Simulation summary

1. tetragonal LiSrAl2InP4 in P-42m, no. 111: DFT (PBEsol) (remark: doubtful: the cell and its end members may not have kept one structure) E_mix (ref. LiSrIn3P4 and LiSrAl3P4, both P-43m) -12.29 meV per atom